Computed values

[PET-OMat-S (machine-learned potential)] NaHg2GaSe3S (Cm, #8) (remark: without LO-TO splitting): highest optical phonon frequency at Γ = 312 cm-1